Crystal	Case	Method	Remark	Gibbs free energy barrier at 25 °C (largest rise from the reactants or any preceding minimum) [kJ mol⁻¹]	Base-10 logarithm of the per-bond Eyring rate in s⁻¹ at 25 °C and an etchant concentration of 1 mol L⁻¹
aqueous-phase Ge–H bond breaking by the HF2⁻ ion in GeH2(GeH3)-H (a molecular model of germanium)	3 additional explicit water molecules, 1 M etchant, direct pathway without adduct formation	LC-ωPBE-D3(BJ)/SMD//B3LYP-D4	this method missed its lab check; ωB97M-V's barriers for Ge and SiGe are far above those from measured etch rates	138.5	-11.5
Si-N bond breaking by HF2⁻(aq) in SiCN modeled as a Si(OH)3-NHCH3 cluster	microsolvated by 3 extra waters, 1 mol/L etchant, associative route	LC-ωPBE-D3(BJ)/SMD//B3LYP-D4	this method missed its lab check; ωB97M-V's Si-N barriers are far below those from measured etch rates	28.5	7.8